PtSe2 (space group P-3m1)
functional: r²SCAN
formation energy per atom: -0.46 eV per atom

Sm3TaO7 (space group Ama2, #40)
functional: r²SCAN
largest squared coupling factor of the longitudinal thickness mode: 29.1 %
d33,max: 38.6 pC/N
maximum longitudinal piezoelectric constant e33: 4.28 C m⁻²
max. clamped-film piezoelectric constant e31,f: 2.37 C m⁻²
g33,max: 81.2 mV m/N
highest thin-film figure of merit for energy harvesting (e31,f²/ε): 17.2 GPa

Be4WO7 (space group F-43m)
functional: strained cells' stresses (r2SCAN)
longitudinal modulus used as AMSET input: 372 GPa

lead hafnate (space group I4cm, #108)
functional: r2SCAN with spin-orbit coupling
uniaxial spin fraction at the CB edge (r2SCAN): 100 %
r2SCAN spin splitting at the conduction band minimum: 4 meV
r2SCAN share of the spin texture along one axis near the VBM: 85 %
valence-band-edge spin splitting calculated with r²SCAN: 11 meV
Rashba coupling strength αR at the bottom of the conduction band in r2SCAN: 0.24 eV Å